Crystal & System & Functional & Remark & Result \\
\hline
amorphous phase of In-Ga-Zn-O with 1:4:1 cation stoichiometry & Zn atom (bonded to 4 O; 2.73 Å from the defect) at an O vacancy holding one H (charge +1; as H on metal; the missing O was bonded to 2 Ga; nearest metals Ga at 1.8 Å, Ga at 2.4 Å, Zn at 2.7 Å, Ga at 2.9 Å and Zn at 3.0 Å) & r2SCAN & such values missed their lab check; a learned potential made the glass & quadrupole coupling C_Q of ⁶⁷Zn -22.4 MHz; field-gradient asymmetry η 0.67 \\
amorphous Ga-Zn-O with Ga:Zn = 1:2 & Zn atom (bonded to 5 O at 1.94 to 2.19 Å), melt-quench model no. 3, without defects & r2SCAN & such values missed their lab check; a learned potential made the glass & quadrupole coupling C_Q of ⁶⁷Zn 25.1 MHz; field-gradient asymmetry η 0.85 \\
amorphous Ga-Zn-O with Ga:Zn = 2:1 & Zn atom (bonded to 4 O; 3.06 Å from the defect) at interstitial H (charge +1; as a hydroxyl; nearest metals Zn at 2.4 Å, Ga at 2.4 Å, Ga at 2.5 Å, Zn at 2.6 Å and Ga at 2.7 Å) & HSE06 on r²SCAN geometries & such values missed their lab check; a learned potential made the glass & quadrupole coupling C_Q of ⁶⁷Zn -10.0 MHz \\
amorphous Ga-Zn-O with Ga:Zn = 1:5 & Zn atom (bonded to 4 O; 2.56 Å from the defect) at an O vacancy (charge 0; the missing O was bonded to 1 Ga and 3 Zn; nearest metals Ga at 1.6 Å, Zn at 1.7 Å, Zn at 2.6 Å, Zn at 2.8 Å and Ga at 3.2 Å) & LAK on r²SCAN geometries & such values missed their lab check; a learned potential made the glass & quadrupole coupling C_Q of ⁶⁷Zn 35.4 MHz \\
amorphous In-Ga-Zn oxide (In:Ga:Zn = 2:1:2) & Zn atom (bonded to 4 O; 3.86 Å from the defect) at an O vacancy with one H 2.2 Å away (charge -1; as H on metal; the missing O was bonded to 3 In and 1 Ga; the metals nearest to the vacant site are Ga at 1.6 Å, In at 2.2 Å, In at 2.5 Å, In at 2.5 Å and Ga at 3.4 Å) & HSE06 on r²SCAN geometries & such values missed their lab check; a learned potential made the glass; it may ionize in a larger cell; metals trap two of the electrons, and in HSE06 such forms are almost never as stable as charge +1 & quadrupole coupling C_Q of ⁶⁷Zn 22.2 MHz \\
amorphous In-Zn-O with In:Zn = 1:1 & Zn atom (bonded to 5 O; to 4 O without the defect; 3.30 Å from the defect) at interstitial H (charge -1; as a hydroxyl; nearest metals Zn at 2.3 Å, In at 2.5 Å, Zn at 2.5 Å, Zn at 2.7 Å and In at 3.0 Å) & r2SCAN & such values missed their lab check; a learned potential made the glass; it may ionize in a larger cell; metals trap two of the electrons, and in HSE06 such forms are almost never as stable as charge +1; includes a lasting rearrangement of the glass & quadrupole coupling C_Q of ⁶⁷Zn -19.2 MHz; field-gradient asymmetry η 0.88 \\
a-InGaZnO$_{4}$ model prepared by cooling at 3 K/ps & Zn atom (bonded to 4 O; 3.65 Å from the defect) at an O vacancy with one H 2.4 Å away (charge -1; as H on metal; the missing O was bonded to 2 Ga and 1 Zn; the metals nearest to the vacant site are Zn at 1.4 Å, Ga at 1.4 Å, Ga at 2.0 Å, Zn at 3.4 Å and Zn at 3.7 Å) & r2SCAN & such values missed their lab check; a learned potential made the glass; it may ionize in a larger cell; metals trap two of the electrons, and in HSE06 such forms are almost never as stable as charge +1 & quadrupole coupling C_Q of ⁶⁷Zn 27.6 MHz; field-gradient asymmetry η 0.82 \\
amorphous Ga-Zn-O with Ga:Zn = 1:1 & Zn atom (bonded to 4 O at 1.92 to 2.08 Å), melt-quench model no. 4, without defects & r2SCAN & such values missed their lab check; a learned potential made the glass & quadrupole coupling C_Q of ⁶⁷Zn 23.3 MHz; field-gradient asymmetry η 0.55 \\
amorphous In-Zn-O with In:Zn = 1:2 & Zn atom (bonded to 4 O; 3.98 Å from the defect) at an O vacancy holding one H (charge -1; as H on metal; the missing O was bonded to 3 Zn; nearest metals Zn at 1.7 Å, Zn at 1.7 Å, Zn at 2.8 Å, Zn at 3.1 Å and In at 3.1 Å) & HSE06 on r²SCAN geometries & such values missed their lab check; a learned potential made the glass; it may ionize in a larger cell; metals trap two of the electrons, and in HSE06 such forms are almost never as stable as charge +1; includes a lasting rearrangement of the glass & quadrupole coupling C_Q of ⁶⁷Zn 17.4 MHz \\
amorphous In-Ga-Zn oxide (In:Ga:Zn = 1:3:2) & Zn atom (bonded to 5 O; 3.30 Å from the defect) at an O vacancy (charge +2; the missing O was bonded to 2 Ga and 1 Zn; nearest metals Ga at 1.9 Å, Zn at 2.1 Å, Ga at 2.6 Å, Ga at 3.2 Å and Zn at 3.3 Å) & r2SCAN & such values missed their lab check; a learned potential made the glass; the sign means little, as η is near 1 & quadrupole coupling C_Q of ⁶⁷Zn -11.0 MHz; field-gradient asymmetry η 0.95 \\
amorphous In-Ga-Zn oxide (In:Ga:Zn = 1:2:1) & Zn atom (with a share of the trapped electrons; neighbours O at 1.94, 2.01 and 2.02 Å; nearest metal Ga at 2.44 Å; 1.58 Å from the defect) at an O vacancy holding one H (charge -1; as H on metal; the missing O was bonded to 2 In and 1 Ga; nearest metals Zn at 1.6 Å, Ga at 1.7 Å, In at 2.3 Å, In at 2.5 Å and In at 3.7 Å) & r2SCAN & such values missed their lab check; a learned potential made the glass; metals trap two of the electrons, and in HSE06 such forms are almost never as stable as charge +1; the sign means little, as η is near 1 & quadrupole coupling C_Q of ⁶⁷Zn 18.3 MHz; field-gradient asymmetry η 0.89 \\
amorphous In-Ga-Zn oxide (In:Ga:Zn = 1:1:4) & Zn atom (bonded to 4 O; 2.94 Å from the defect) at interstitial H (charge -1; as a hydroxyl; nearest metals Zn at 2.3 Å, Zn at 2.7 Å, Zn at 2.7 Å, Ga at 2.8 Å and In at 2.8 Å) & r2SCAN & such values missed their lab check; a learned potential made the glass; metals trap two of the electrons, and in HSE06 such forms are almost never as stable as charge +1; includes a lasting rearrangement of the glass & quadrupole coupling C_Q of ⁶⁷Zn -12.8 MHz; field-gradient asymmetry η 0.71 \\
amorphous phase of In-Ga-Zn-O with 1:3:6 cation stoichiometry & Zn atom (bonded to 4 O at 1.93 to 2.09 Å), melt-quench model no. 5, without defects & r2SCAN & such values missed their lab check; a learned potential made the glass & quadrupole coupling C_Q of ⁶⁷Zn 13.6 MHz; field-gradient asymmetry η 0.15 \\
amorphous phase of In-Ga-Zn-O with 1:1:2 cation stoichiometry & Zn atom (bonded to 3 O; to 4 O without the defect; 2.51 Å from the defect) at an O vacancy holding one H (charge +1; as H on metal; the missing O was bonded to 1 Ga and 2 Zn; nearest metals Ga at 1.9 Å, Zn at 1.9 Å, Zn at 2.5 Å, Ga at 3.3 Å and Zn at 3.4 Å) & r2SCAN & such values missed their lab check; a learned potential made the glass & quadrupole coupling C_Q of ⁶⁷Zn 51.3 MHz; field-gradient asymmetry η 0.59 \\
amorphous In-Zn-O with In:Zn = 2:1 & Zn atom (bonded to 4 O; 3.83 Å from the defect) at interstitial H (charge -1; as H on metal; nearest metals In at 2.0 Å, In at 2.1 Å, In at 2.8 Å, In at 3.0 Å and Zn at 3.0 Å) & HSE06 on r²SCAN geometries & such values missed their lab check; a learned potential made the glass; usually not the lowest form at this charge; includes a lasting rearrangement of the glass & quadrupole coupling C_Q of ⁶⁷Zn 23.7 MHz \\
amorphous phase of In-Ga-Zn-O with 5:1:6 cation stoichiometry & Zn atom (bonded to 4 O; 2.69 Å from the defect) at interstitial H (charge +1; as a hydroxyl; nearest metals In at 2.6 Å, In at 2.6 Å, Zn at 2.7 Å, Zn at 2.7 Å and In at 3.0 Å) & HSE06 on r²SCAN geometries & such values missed their lab check; a learned potential made the glass; the sign means little, as η is near 1 & quadrupole coupling C_Q of ⁶⁷Zn -13.1 MHz \\
amorphous In-Zn oxide (In:Zn = 1:3) & Zn atom (neighbours O at 1.86, 1.89 and 1.94 Å; nearest metal Zn at 3.04 Å; 2.13 Å from the defect) at an O vacancy (charge +2; the missing O was bonded to 1 In and 3 Zn; nearest metals Zn at 2.1 Å, Zn at 2.1 Å, In at 2.5 Å, Zn at 2.8 Å and In at 3.3 Å) & r2SCAN & such values missed their lab check; a learned potential made the glass & quadrupole coupling C_Q of ⁶⁷Zn 52.4 MHz; field-gradient asymmetry η 0.39 \\
amorphous phase of In-Ga-Zn-O with 2:1:3 cation stoichiometry & Zn atom (bonded to 4 O; to 5 O without the defect; 2.43 Å from the defect) at interstitial H (charge -1; as a hydroxyl; nearest metals Zn at 2.4 Å, Zn at 2.5 Å, Ga at 2.5 Å, In at 2.8 Å and Ga at 3.0 Å) & r2SCAN & such values missed their lab check; a learned potential made the glass; metals trap two of the electrons, and in HSE06 such forms are almost never as stable as charge +1; includes a lasting rearrangement of the glass & quadrupole coupling C_Q of ⁶⁷Zn -13.7 MHz; field-gradient asymmetry η 0.36 \\
amorphous In-Zn oxide (In:Zn = 1:5) & Zn atom (neighbours O at 1.81, 1.90 and 1.94 Å; nearest metal Zn at 2.70 Å; 2.26 Å from the defect) at interstitial H (charge +1; as a hydroxyl; nearest metals Zn at 2.3 Å, Zn at 2.4 Å, Zn at 2.6 Å, Zn at 2.7 Å and Zn at 2.8 Å) & r2SCAN & such values missed their lab check; a learned potential made the glass; includes a lasting rearrangement of the glass & quadrupole coupling C_Q of ⁶⁷Zn 56.3 MHz; field-gradient asymmetry η 0.53 \\
amorphous In-Ga-Zn oxide (In:Ga:Zn = 5:1:3) & Zn atom (bonded to 4 O at 1.93 to 2.02 Å), defect-free, quenched sample 5 & HSE06 on r²SCAN geometries & such values missed their lab check; a learned potential made the glass; the sign means little, as η is near 1 & quadrupole coupling C_Q of ⁶⁷Zn -23.3 MHz \\
amorphous In-Zn-O with In:Zn = 5:1 & Zn atom (bonded to 4 O at 1.93 to 1.99 Å), melt-quench model no. 3, without defects & r2SCAN & such values missed their lab check; a learned potential made the glass & quadrupole coupling C_Q of ⁶⁷Zn 18.8 MHz; field-gradient asymmetry η 0.66 \\